Calculated properties

Crystal; System; Theory; Primary knock-on atom (PKA) kinetic energy Ek at a simulation time of 6.96 fs [eV]; Primary knock-on atom (PKA) kinetic energy Ek at a simulation time of 8.99 fs [eV]; Primary knock-on atom (PKA) kinetic energy Ek at a simulation time of 13.29 fs [eV]; Primary knock-on atom (PKA) kinetic energy Ek at a simulation time of 18.23 fs [eV]; Primary knock-on atom (PKA) kinetic energy Ek at a simulation time of 27.94 fs [eV]; Primary knock-on atom (PKA) kinetic energy Ek at a simulation time of 40.45 fs [eV]
InGaAs2; recoiling Ga atom, CuAu-ordered zinc blende structure, bonded to 4 As, 144-atom cell at 0 K, kicked along [0.33 -1 -0.5], 25° from pointing at a bonded neighbour, on a line that passes 1.0 Å from the As atom 2.3 Å ahead, one trajectory after a recoil of 11.9 eV; r2SCAN molecular dynamics; 11.04; 10.37; 8.26; 5.43; 3.45; 2.87